{"compound": "PbI2", "system": "sheet", "method": "GGA-PBEsol", "ionisation energy [eV]": 6.32}
{"compound": "Br1 Cd2 Cl1 H2 O2(11-20) slab", "space_group": "P3m1", "system": "slab thickness = 7.4 Å", "method": "r²SCAN", "ionisation energy [eV]": 7.37}
{"compound": "Bi1 S6 Sb3", "system": "two-dimensional crystal", "method": "HSE06@PBE", "remark": "doubtful", "ionisation energy [eV]": 6.01}
{"compound": "costibite CoSbS", "space_group": "Pmn21", "system": "(100) surface, 3.6 Å film", "method": "GGA-PBE", "ionisation energy [eV]": 4.80}
{"compound": "Cr1 P1 S4", "space_group": "C2/m", "system": "two-dimensional crystal, 2-layer", "method": "HSE", "ionisation energy [eV]": 6.63}
{"compound": "Al1 Ga1 In1 N3(001) slab", "space_group": "P2_1", "system": "slab thickness = 9.8 Å", "method": "DFT-LDA", "ionisation energy [eV]": 6.38}
{"compound": "Ge1 Sc2 Se1 Te3(100) slab", "space_group": "Imm2", "system": "slab thickness = 14.3 Å", "method": "GGA-PBE", "ionisation energy [eV]": 4.62}
{"compound": "ordered HfNCl0.5Br0.5", "space_group": "R3m", "system": "two-dimensional crystal, 2-layer", "method": "PBE+D3(BJ)", "remark": "doubtful", "ionisation energy [eV]": 6.01}
{"compound": "N4 Si3", "system": "(0001) slab, approx. thickness 7 Å, As instead of the outermost N", "method": "GGA-PBEsol", "ionisation energy [eV]": 5.35}
{"compound": "ordered Bi2Te2.5S0.5", "system": "two-dimensional crystal", "method": "GGA-PBEsol", "remark": "doubtful", "ionisation energy [eV]": 5.44}
{"compound": "Cs1 Hg1 Se3 Y1(110) slab", "space_group": "Cmcm", "system": "slab thickness = 8.1 Å", "method": "r²SCAN", "ionisation energy [eV]": 5.39}
{"compound": "O2 Si1", "system": "(0001) slab, approx. thickness 9 Å, Se instead of the outermost O", "method": "GGA-PBE", "ionisation energy [eV]": 6.41}